Simulation summary

Crystal	Method	Remark	Bond dissociation energy D_0 [eV]
the gas-phase dissociation InH3(OMe2) → InH2(OMe2) + H	B2GP-PLYP-D3(BJ)//ωB97X-D3(BJ)	not checked against measurements	3.06